Ge₆MoWCo₄ (I4/mmm) by AM05 → near-Fermi-level density of states (DOS, window half-width ≈ 0.4 eV) 0.849 states/eV per atom